Calculated properties

When TiO$_{2}$ in No. 180 is calculated with r²SCAN, the CBM effective mass is 1.21 m₀. Experiment gives TiO2 (anatase, I41/amd) an electron mass of 1 m_e (smallest effective mass, slightly oxygen-deficient).
We ran PBEsol on Hg$_{2}$SSe in No. 156 (+2% [0001] uniaxial strain) and found that its lowest optical phonon frequency at Γ (imaginary shown as negative) is 22.54 cm^-1.
We ran PBEsol on NbV$_{3}$O$_{8}$ in No. 10 (under +1.2% shear between [100] and [010]) and found that its mean nearest-neighbour distance is 1.907 Å, its smallest first-neighbour distance of oxygen is 1.826 Å and its maximum distance from O to its first-shell neighbors is 2.090 Å.
When a two-dimensional crystal of NbWS$_{2}$Se$_{2}$ is calculated with r²SCAN (remark: doubtful), the workfunction is 5.56 eV.
When Cr$_{2}$WMoN$_{4}$ in No. 25 (biaxial ε$_{∥}$ = +1.5%, (001) plane) is calculated with WC, the magnetic moment is 0.25 μB per atom.
We ran LDA on Co$_{4}$InTl in No. 187 (pressure: 4 GPa) and found that its computed VBM–CBM gap is 0.00 eV.
When Ge$_{3}$Si$_{13}$ in No. 8 (-1% [100] uniaxial strain) is calculated with SevenNet-0 (machine-learned potential), the E$_{strain}$ is 0.786 meV/atom and the tension-positive uniaxial stress is -1.195 GPa.
We ran PBE0@PBE on MgCdZn2O4 in P3m1 and found that its computed VBM–CBM gap is 2.78 eV.
We ran PET-MAD-S 1.6 (machine-learned potential) on TaNb$_{2}$C$_{3}$ in No. 164 and found that its V/N is 11.3 Å3/atom.
When Pb$_{2}$ZrRuO$_{6}$ in No. 123 is calculated with PBE, the DOS within ~0.2 eV of E$_{F}$ is 0.487 states/eV per atom.
We ran PET-OMAD-S+D3(BJ) (machine-learned potential) on KNbO$_{3}$ in No. 38 (-2% [100] uniaxial strain) and found that its E$_{strain}$ is 5.096 meV/atom and its tension-positive uniaxial stress is -6.174 GPa.
We ran MACE-MPA-0 (machine-learned potential) on La$_{2}$CoAlO$_{6}$ in No. 123 (biaxial ε$_{∥}$ = -1%, (100) plane) and found that its V/N is 11.2 Å3/atom.
When a sheet of Mo2SeS3 (+0.8% uniaxial strain along a shortest lattice vector) is calculated with GFN1-xTB (tight binding), the computed lowest direct band-gap energy E$_{dir}$ is 1.364 eV.
When SnGeSi$_{3}$ in No. 160 is calculated with SCAN, the DOS within ~0.2 eV of E$_{F}$ is 0.050 states/eV per atom.
When pyrochlore La$_{2}$Ti$_{2}$O$_{7}$ (biaxial ε$_{∥}$ = +1%, (001) plane) is calculated with r²SCAN, the E$_{strain}$ is 2.537 meV/atom and the mean biaxial stress (tension positive) is 3.119 GPa.
When a two-dimensional crystal of TiSe$_{2}$ (biaxial in-plane strain ε = +3%) is calculated with PBEsol, the mean nearest-neighbour distance is 2.551 Å, the separation of the outermost nuclei along the surface normal is 3.015 Å, the smallest first-neighbour distance of selenium is 2.551 Å and the maximum distance from Se to its first-shell neighbors is 2.551 Å.